First-principles data

| compound | system | functional | shortest bond from adsorbate N to surface Mo [Å] |
|---|---|---|---|
| NMe3 adsorbed on bare Mo(110) | molecularly adsorbed at 0.89 per nm² | rev-vdW-DF2 | 2.42 |